DFT results

formula	symmetry	case	method	typical nearest-neighbour Si–Si separation [Å]	typical distance d(Si–Al) to the closest Al atom [Å]	typical distance d(Si–Ir) to the closest Ir atom [Å]	typical nearest-neighbour Al–Al separation [Å]	typical distance d(Al–Ir) to the closest Ir atom [Å]	typical nearest-neighbour Ir–Ir separation [Å]
AlIr	Pm-3m	silicon atoms randomly occupying aluminum lattice sites, 2.8 per 100 lattice sites, or 6% of the Al sites	PBEsol	4.38	3.00	2.53	2.97	2.58	2.98